Simulation summary

We ran transition-state theory on r²SCAN+rVV10 on the reaction Hf(NMe2)4 → C8H23HfN4* + H* (by C-H scission, on the surface's metal atoms; Hf(NMe2)4 = tetrakis(dimethylamido)hafnium) at a full inhibitor layer of pyridine (bound by pyridine → C5H4N* + ½ H2; 4.5 per nm²), less one molecule per cell, on TiN(100) (clean surface) (A = 1.78 nm², P = 10 Pa) (remark: not checked against measurements; a higher saddle may lie on the way; with estimated vibrations) and found that its log10(k_−1/s⁻¹) for the reverse step at 250 °C is 11.2 and its base-10 logarithm of the reactive sticking coefficient, 250 °C is -26.9. We ran transition-state theory on optB88-vdW//r²SCAN+rVV10 on the reaction O-H* + HfCp(NMe2)3 → O-Hf(C5H5)(NMe2)2* + HNMe2 (HfCp(NMe2)3 = (cyclopentadienyl)tris(dimethylamido)hafnium) at a full inhibitor layer of (dimethylamino)trimethylsilane (bound by SiMe3(NMe2) + H* → SiC3H9* + C2H7N; 2.8 per nm²) on amorphous SiO2 with 4.1×10¹⁴ OH/cm² (A = 1.45 nm², P = 10 Pa) (remark: not checked against measurements; a spectator ligand has slipped on or left its metal; from a constrained structure, not a true saddle; one patch of a glass that a learned potential made; the slab has a lower form; with estimated vibrations) and found that its log10(k_−1/s⁻¹) for the reverse step at 250 °C is 8.3. We ran transition-state theory on r²SCAN+rVV10 on the reaction MoOCl4 → MoOCl3* + Cl* at a full inhibitor layer of 3-hexyne (bound by hexyne → C6H9* + ½ H2; 3.4 per nm²) on W (110), bare (A = 1.48 nm², P = 10 Pa) (remark: not checked against measurements; a product has no bond to the surface, and might desorb; each molecule is taken to wait as the bound ion; its electronic state is in doubt; with estimated vibrations) and found that its log10(k_−1/s⁻¹) for the reverse step at 400 °C is 4.9. When the reaction C6H13S* + H2 → HexSH + H* at a full inhibitor layer of hexanethiol (bound by HexSH → C6H13S* + ½ H2; 5.7 per nm²) on Ru (0001), bare (A = 1.57 nm², P = 10 Pa) is calculated with transition-state theory on rev-vdW-DF2//r²SCAN+rVV10 (remark: r2SCAN+rVV10 missed its lab check on layers' densities and losses; a higher saddle may lie on the way; a lower path may exist), the log10(k_−1/s⁻¹) for the reverse step at 250 °C is 12.4 and the base-10 logarithm of the reactive sticking coefficient, 250 °C is -15.5.